DFT results

Sn4SSe2Te (Cmmm) / r2SCAN (remark: without LO-TO splitting) / maximum zone-center phonon frequency (no LO-TO splitting): 157 cm^-1